## cubic MgZn3Se4 (P-43m, no. 215), Na atom occupying a Zn lattice site, alloy with ordered site occupancies
HSE results
remark: a lower state may be missing; a charge may not be stable; not checked against measurements
zero phonon line (electron capture at charge 0): 2.44 eV
relaxation energy (electron capture at charge 0): 0.35 eV
mean phonon energy (electron capture at charge 0): 24 meV
lower bound on the Huang Rhys factor (electron capture at charge 0): 15.0
classical barrier to nonradiative capture (electron capture at charge 0): 3.06 eV
emission peak if radiative (electron capture at charge 0): 2.08 eV

## ordered inverse spinel zinc orthostannate (P4122, no. 91), As atom occupying an O lattice site, Wyckoff site 8d, coordinated by 3 Zn and 1 Sn at an average distance of 2.04 Å
HSE results
remark: a lower state may be missing; not checked against measurements
zero phonon line (hole capture at charge -1): 2.91 eV
relaxation energy (hole capture at charge -1): 0.78 eV
mean phonon energy (hole capture at charge -1): 54 meV
lower bound on the Huang Rhys factor (hole capture at charge -1): 14.5
classical barrier to nonradiative capture (hole capture at charge -1): 1.47 eV
emission peak if radiative (hole capture at charge -1): 2.13 eV

## cristobalite-like germanium diselenide (I-42d, no. 122), Mn atom occupying a Ge lattice site
HSE results
remark: this method missed its lab check on levels
zero phonon line (hole capture at charge -2): 1.31 eV
relaxation energy (hole capture at charge -2): 0.25 eV
mean phonon energy (hole capture at charge -2): 25 meV
lower bound on the Huang Rhys factor (hole capture at charge -2): 10.0
classical barrier to nonradiative capture (hole capture at charge -2): 1.14 eV
emission peak if radiative (hole capture at charge -2): 1.06 eV

## zinc-blende ZnS, As atom occupying a Zn lattice site
DD-RSH-CAM results
zero phonon line (hole capture at charge 0): 2.43 eV
relaxation energy (hole capture at charge 0): 0.91 eV
mean phonon energy (hole capture at charge 0): 21 meV
lower bound on the Huang Rhys factor (hole capture at charge 0): 44.2
classical barrier to nonradiative capture (hole capture at charge 0): 0.63 eV
emission peak if radiative (hole capture at charge 0): 1.52 eV

## GaAl3P4 (P-43m), Ir on Ga's site, an ordered alloy
DD-RSH-CAM results
zero phonon line (electron capture at charge +1): 1.44 eV
relaxation energy (electron capture at charge +1): 0.23 eV
mean phonon energy (electron capture at charge +1): 41 meV
lower bound on the Huang Rhys factor (electron capture at charge +1): 5.6
classical barrier to nonradiative capture (electron capture at charge +1): 1.61 eV
emission peak if radiative (electron capture at charge +1): 1.22 eV

## C-type scandium oxide, Ru in an interstitial position
r²SCAN with HSE06 band edges results
remark: a lower state may be missing
zero phonon line (hole capture at charge +1): 3.91 eV
relaxation energy (hole capture at charge +1): 1.38 eV
mean phonon energy (hole capture at charge +1): 64 meV
lower bound on the Huang Rhys factor (hole capture at charge +1): 21.4
classical barrier to nonradiative capture (hole capture at charge +1): 1.16 eV
emission width at 300 K (hole capture at charge +1): 0.76 eV

## cubic Al4Sb3As (P-43m, no. 215), Cu atom occupying an Al lattice site, alloy with ordered site occupancies
HSE results
remark: this method missed its lab check on levels
zero phonon line (electron capture at charge -1): 0.58 eV
relaxation energy (electron capture at charge -1): 0.15 eV
mean phonon energy (electron capture at charge -1): 28 meV
lower bound on the Huang Rhys factor (electron capture at charge -1): 5.3
classical barrier to nonradiative capture (electron capture at charge -1): 0.32 eV
emission peak if radiative (electron capture at charge -1): 0.44 eV

## AlSb (F-43m), Rh on Al's site
r²SCAN+rVV10 with HSE06 band edges results
zero phonon line (hole capture at charge -1): 0.94 eV
relaxation energy (hole capture at charge -1): 0.14 eV
mean phonon energy (hole capture at charge -1): 24 meV
lower bound on the Huang Rhys factor (hole capture at charge -1): 5.7
classical barrier to nonradiative capture (hole capture at charge -1): 1.19 eV
emission width at 300 K (hole capture at charge -1): 0.20 eV